| Formula | Symmetry | Functional | Formation energy [eV/atom] |
|---|---|---|---|
| Ba4Fe2Hf2O11 | P4/mmm, #123 | r²SCAN | -3.0 |